* a single Mg adatom on bare NiAl(110): r²SCAN+rVV10 distance to the nearest Ni atom (at its lowest site) 2.49 Å, height above the clean surface's outermost atom (at its lowest site) 1.89 Å, Bader charge (at its lowest site) 1.21 e, magnitude of its Hirshfeld spin moment (at its lowest site) 0.00 μB